Calculated properties

1. Sr3(AsO4)2 (R-3m), holes: HSE06 + spin-orbit coupling Seebeck coefficient at 600 K (doping 1e+18 per cm³) 811 μV/K, Seebeck coefficient at 600 K (doping 1e+19 per cm³) 613 μV/K, Seebeck coefficient at 600 K (doping 1e+20 per cm³) 415 μV/K, Seebeck coefficient at 600 K (doping 1e+21 per cm³) 222 μV/K
2. disilver sulfate (I-42m, #121), n-type carriers: HSE06 + spin-orbit coupling Seebeck coefficient at 600 K (doping 1e+18 per cm³) -497 μV/K, Seebeck coefficient at 600 K (doping 1e+19 per cm³) -301 μV/K, Seebeck coefficient at 600 K (doping 1e+20 per cm³) -126 μV/K
3. barium zinc oxide (P3_121, #152), hole transport: HSE06 + spin-orbit coupling Seebeck coefficient at 600 K (doping 1e+18 per cm³) 814 μV/K, Seebeck coefficient at 600 K (doping 1e+19 per cm³) 616 μV/K, Seebeck coefficient at 600 K (doping 1e+20 per cm³) 419 μV/K, Seebeck coefficient at 600 K (doping 1e+21 per cm³) 228 μV/K
4. La2GeI2 (P-3m1, #164), hole transport: HSE06 + spin-orbit coupling Seebeck coefficient at 600 K (doping 1e+18 per cm³) 76 μV/K, Seebeck coefficient at 600 K (doping 1e+19 per cm³) 511 μV/K, Seebeck coefficient at 600 K (doping 1e+20 per cm³) 342 μV/K, Seebeck coefficient at 600 K (doping 1e+21 per cm³) 177 μV/K
5. LaSi3N5 (P2_12_12_1, #19), hole transport: r2SCAN + spin-orbit coupling Seebeck coefficient at 600 K (doping 1e+18 per cm³) 749 μV/K, Seebeck coefficient at 600 K (doping 1e+19 per cm³) 551 μV/K, Seebeck coefficient at 600 K (doping 1e+20 per cm³) 354 μV/K, Seebeck coefficient at 600 K (doping 1e+21 per cm³) 165 μV/K
6. neighborite (sodium magnesium trifluoride), n-type carriers: r2SCAN + spin-orbit coupling Seebeck coefficient at 600 K (doping 1e+18 per cm³) -506 μV/K, Seebeck coefficient at 600 K (doping 1e+19 per cm³) -310 μV/K, Seebeck coefficient at 600 K (doping 1e+20 per cm³) -133 μV/K
7. sodium yttrium sulfide (R-3m, #166), n-type carriers: r2SCAN + spin-orbit coupling Seebeck coefficient at 600 K (doping 1e+18 per cm³) -632 μV/K, Seebeck coefficient at 600 K (doping 1e+19 per cm³) -434 μV/K, Seebeck coefficient at 600 K (doping 1e+20 per cm³) -241 μV/K, Seebeck coefficient at 600 K (doping 1e+21 per cm³) -87 μV/K
8. C12H8O14Sr2 (P-1), electrons: r2SCAN + spin-orbit coupling (remark: The electrons are so heavy that they may hop rather than move in bands, which the calculation assumes) Seebeck coefficient at 600 K (doping 1e+18 per cm³) -732 μV/K, Seebeck coefficient at 600 K (doping 1e+19 per cm³) -533 μV/K, Seebeck coefficient at 600 K (doping 1e+20 per cm³) -333 μV/K, Seebeck coefficient at 600 K (doping 1e+21 per cm³) -120 μV/K
9. LaZr3F15 (R3m, #160), n-type carriers: HSE06 + spin-orbit coupling (remark: The electrons are so heavy that they may hop rather than move in bands, which the calculation assumes) Seebeck coefficient at 600 K (doping 1e+18 per cm³) -831 μV/K, Seebeck coefficient at 600 K (doping 1e+19 per cm³) -632 μV/K, Seebeck coefficient at 600 K (doping 1e+20 per cm³) -434 μV/K, Seebeck coefficient at 600 K (doping 1e+21 per cm³) -234 μV/K
10. SrCl2·2H2O (C2/c, #15), n-type carriers: HSE06 + spin-orbit coupling Seebeck coefficient at 600 K (doping 1e+18 per cm³) -465 μV/K, Seebeck coefficient at 600 K (doping 1e+19 per cm³) -270 μV/K, Seebeck coefficient at 600 K (doping 1e+20 per cm³) -104 μV/K
11. As2TeSe2 (R-3m, #166), hole transport: HSE06 + spin-orbit coupling Seebeck coefficient at 600 K (doping 1e+18 per cm³) 367 μV/K, Seebeck coefficient at 600 K (doping 1e+19 per cm³) 428 μV/K, Seebeck coefficient at 600 K (doping 1e+20 per cm³) 243 μV/K, Seebeck coefficient at 600 K (doping 1e+21 per cm³) 98 μV/K
12. CaPb2UO6 (P21/c), holes: HSE06 + spin-orbit coupling Seebeck coefficient at 600 K (doping 1e+18 per cm³) 691 μV/K, Seebeck coefficient at 600 K (doping 1e+19 per cm³) 493 μV/K, Seebeck coefficient at 600 K (doping 1e+20 per cm³) 299 μV/K, Seebeck coefficient at 600 K (doping 1e+21 per cm³) 128 μV/K
13. Cd(CH4N2S)2(SCN)2·2H2O (P-1), holes: HSE06 + spin-orbit coupling (remark: The holes are so heavy that they may hop rather than move in bands, which the calculation assumes) Seebeck coefficient at 600 K (doping 1e+18 per cm³) 733 μV/K, Seebeck coefficient at 600 K (doping 1e+19 per cm³) 535 μV/K, Seebeck coefficient at 600 K (doping 1e+20 per cm³) 335 μV/K, Seebeck coefficient at 600 K (doping 1e+21 per cm³) 128 μV/K
14. CaGa2SnO6 (R-3, #148), n-type carriers: r2SCAN + spin-orbit coupling Seebeck coefficient at 600 K (doping 1e+18 per cm³) -455 μV/K, Seebeck coefficient at 600 K (doping 1e+19 per cm³) -261 μV/K, Seebeck coefficient at 600 K (doping 1e+20 per cm³) -98 μV/K
15. SrAlSiN3 (P2_1, #4), n-type carriers: HSE06 + spin-orbit coupling Seebeck coefficient at 600 K (doping 1e+18 per cm³) -680 μV/K, Seebeck coefficient at 600 K (doping 1e+19 per cm³) -482 μV/K, Seebeck coefficient at 600 K (doping 1e+20 per cm³) -293 μV/K, Seebeck coefficient at 600 K (doping 1e+21 per cm³) -133 μV/K
16. Sm2SCl4 (C2/c, #15), hole transport: r2SCAN + spin-orbit coupling Seebeck coefficient at 600 K (doping 1e+18 per cm³) 767 μV/K, Seebeck coefficient at 600 K (doping 1e+19 per cm³) 568 μV/K, Seebeck coefficient at 600 K (doping 1e+20 per cm³) 370 μV/K, Seebeck coefficient at 600 K (doping 1e+21 per cm³) 175 μV/K